[PBEsol] TaHfCa2N4 (space group P2/m, #10), point defect O_{N} (next to 3 Ca, 2 Hf and 1 Ta), site fraction 1/16: density of states within about 0.4 eV of the Fermi level = 0.216 states/eV per atom
[PBEsol] Pd3CuZn (space group Cmcm), neutral Pd vacancy (site 2 of 3), 30-atom cell: density of states within about 0.4 eV of the Fermi level = 0.560 states/eV per atom